## Al3B2P5O20 (I-4)
r2SCAN results
density: 2.50 g/cm^3
signed distance to the hull of all other phases (positive above): 34 meV/atom
cohesion energy: 5.90 eV atom⁻¹